First-principles data

DFT-HSE06 run on CdNiF4 (Cmmm) (remark: doubtful) finished: reciprocal of the direction-averaged inverse hole effective mass = 7.133 m_e
optB88-vdW run on indium aluminum phosphide In2Al3P5 (R3m), (11-20) face, 6.0 Å film finished: EA = 4.97 eV
DFT-r2SCAN run on UPO4Cl (Cmcm), (001) face, 7.0 Å film finished: largest local magnetic moment (spin contribution) = 1.630 μB
BEEF-vdW run on Mo6Ag intermetallic (Fmmm), (010) face, 4.4 Å film finished: density of states within about 0.2 eV of the Fermi energy = 0.996 states/eV per atom
r²SCAN+SOC run on titanium vanadium molybdenum nitride TiVMo2N4 (P-6m2), (11-20) face, 4.2 Å film finished: electron work function = 3.78 eV
DFT (LDA) run on ZrCoNi6 intermetallic (P4/mmm) finished: density of states within about 0.4 eV of the Fermi energy = 1.107 states/eV per atom, spin polarization around the Fermi energy = -51.66 %, largest local magnetic moment (spin contribution) = 1.756 μB, magnetocrystalline anisotropy energy (positive for an easy axis) = -0.060 meV per atom, magnetocrystalline anisotropy energy density (positive for an easy axis) = -0.865 MJ/m³, orbital contribution to the magnetic moment of the most magnetic element = 0.134 μB
DFT-PBEsol run on La2YLuO6 (P21/c), Sr substituting for La, 1 in 8 finished: unit-cell parameter a = 5.817 angstrom, b = 6.008 angstrom, lattice constant c = 10.20 angstrom, average distance from the dopant site to its 6 nearest neighbors = 2.642 angstrom, relative variation of the volume per atom = 0.027 %
DFT-PBEsol run on calcium platinum aluminum silicide CaPt2AlSi (P4/nmm) finished: density of states within about 0.2 eV of the Fermi energy = 0.585 states/eV per atom
DFT (LDA) run on Fe2PdNi6 intermetallic, (001)-cut slab, about 7 Å thick (on the ordered crystal's own axes), with Mn for the outermost Ni finished: density of states within about 0.2 eV of the Fermi energy = 0.786 states/eV per atom, spin polarization around the Fermi energy = -46.30 %, largest local magnetic moment (spin contribution) = 4.023 μB
DFT-r2SCAN run on Ca2Au2AsSb (P3m1) (remark: doubtful: it includes the strain energy of another functional's geometry) finished: formation energy per atom = -0.93 eV atom⁻¹
PBEsol+SOC run on USb (Pm-3m) finished: density of states within about 0.2 eV of the Fermi energy = 2.468 states/eV per atom, largest local magnetic moment (spin contribution) = 2.225 μB, largest absolute orbital contribution to an atom's magnetic moment = 2.107 μB; vs experimental value: USb (NaCl type, Fm-3m): ordered moment 2.8 μB (for U)
DFT-PBEsol run on RbAlSbH (R3m), (11-20) face, 17.5 Å film finished: specific surface energy = 0.39 J/m2